{"formula": "orthorhombic ZnTiO₃", "sg": "Pna2₁", "xc": "rigid-ion Morse (force field)", "remark": "doubtful", "volume [Å³ per atom]": 10.0}
{"formula": "monoclinic ordered ZnS₀.₇₅Se₀.₂₅", "sg": "Cm", "xc": "DFT (PBEsol)", "theoretical band gap [eV]": 1.78}
{"formula": "orthorhombic Mo₃Al", "sg": "Immm", "xc": "PW91", "volume [Å³ per atom]": 15.6}
{"formula": "tetragonal SnS₂", "sg": "I4̄2d", "case": "(110)-oriented surface, thickness t = 13.6 Å", "xc": "WC", "surface energy [J/m²]": 0.60}